Calculated properties

Task: estimate the r²SCAN+rVV10 result for polar orthorhombic (Pca21) HfO₂ with Al on 12.5% of the cation sites and Mo on 6.25% of the cation sites (cell and ions relaxed to zero stress, single Hf₂₆Al₄Mo₂O₆₄ SQS cell).
Answer: Q_Bader(Al), mean 2.59 e, Q_Bader(Hf), mean 2.73 e, Q_Bader(Mo), mean 2.85 e and Q_Bader(O), mean -1.36 e

Q: What does r²SCAN+rVV10 give for Ga/Y co-substituted AlN in the layered hexagonal phase, kept flat, with cation-site fractions of 4.17% and 4.17%, respectively (cell and ions relaxed to zero stress, single Al₄₄Ga₂Y₂N₄₈ SQS cell)?
A: The Q_Bader(Al), mean is 2.52 e, the Q_Bader(Ga), mean is 1.71 e, the Q_Bader(Y), mean is 1.96 e and the Q_Bader(N), mean is -2.47 e.